Simulation summary

glassy ZrO2, substitutional Ca on the Zr site (CaZr), avg. over sites; r2SCAN (remark: the same calculation in HSE06 failed its lab check; a learned potential made the glass); ε(0/-1) − E_v 1.27 eV; ε(-1/-2) − E_v 0.51 eV; ε(0/-2) − E_v 0.89 eV
glassy HfO2, Mg in an interstitial position (Mg_i), avg. over sites; HSE06 (remark: this method failed its lab check; a learned potential made the glass; the carrier often lies away from the defect); ε(+2/+1) − E_v 4.55 eV; E_c − ε(+2/+1) 1.07 eV; ε(+1/0) − E_v 4.58 eV; E_c − ε(+1/0) 1.03 eV; ε(+2/0) − E_v 4.57 eV; E_c − ε(+2/0) 1.05 eV
glassy TiO2, substitutional Nb on the Ti site (NbTi), avg. over sites; HSE06 (remark: this method failed its lab check; a learned potential made the glass; the carrier often lies away from the defect); ε(+1/0) − E_v 3.68 eV; E_c − ε(+1/0) 0.56 eV; ε(0/-1) − E_v 3.49 eV; E_c − ε(0/-1) 0.75 eV; ε(+1/-1) − E_v 3.59 eV; E_c − ε(+1/-1) 0.65 eV
glassy Al2O3, substitutional Y on the Al site (YAl), avg. over sites; r2SCAN (remark: the same calculation in HSE06 failed its lab check; a learned potential made the glass); ε(+1/0) − E_v 0.04 eV; ε(0/-1) − E_v 4.60 eV
glassy Ta2O5, substitutional Be on the Ta site (BeTa), avg. over sites; HSE06 (remark: this method failed its lab check; a learned potential made the glass); ε(-1/-2) − E_v 2.66 eV; E_c − ε(-1/-2) 2.23 eV; ε(-2/-3) − E_v 1.52 eV; E_c − ε(-2/-3) 3.37 eV; ε(-1/-3) − E_v 2.09 eV; E_c − ε(-1/-3) 2.80 eV
glassy La2Si2O7, substitutional Sr on the La site (SrLa), avg. over sites; r2SCAN (remark: the same calculation in HSE06 failed its lab check; a learned potential made the glass); ε(0/-1) − E_v 0.42 eV
glassy Zr2Al2O7, electrons trapped by the film itself, avg. over sites; HSE06 (remark: this method failed its lab check; a learned potential made the glass); ε(0/-1) − E_v 4.69 eV; E_c − ε(0/-1) 0.58 eV; ε(-1/-2) − E_v 4.89 eV; E_c − ε(-1/-2) 0.38 eV; ε(0/-2) − E_v 4.79 eV; E_c − ε(0/-2) 0.48 eV
glassy InGaZnO4, substitutional S on the O site (SO), avg. over sites; r2SCAN (remark: the same calculation in HSE06 failed its lab check; a learned potential made the glass; only 1 of 6 sites gave a value); ε(0/-1) − E_v 2.65 eV
amorphous Si3N4, Nb on Si's site, mean over sites; r2SCAN (remark: the same calculation in HSE06 failed its lab check in oxides; a learned potential made the glass); ε(+1/0) − E_v 1.40 eV; ε(0/-1) − E_v 1.99 eV; ε(+1/-1) − E_v 1.69 eV